Crystal	System	Method	Remark	Free-energy change ΔG from reactants to products at 25 °C [kJ/mol]
reaction CH3C(O)OOH + SiH2(CH3)(SiH2OH) → CH3COOH + SiH2(CH3)(OSiH2OH) in aqueous solution	1 molar in pure water, molecules treated as undissociated, explicit solvent omitted	LC-ωPBE-D3(BJ)/SMD//B3LYP-D4	checked against only a few measurements	-542.3